r2SCAN with semicore states run on amorphous Ga-Zn oxide (Ga:Zn = 1:2), O atom (bonded to 1 Ga and 3 Zn at 1.90 to 2.19 Å), defect-free, quenched sample 3 (remark: such values missed their lab check; a learned potential made the glass) finished: C_Q (e²qQ/h) of ¹⁷O = 3.02 MHz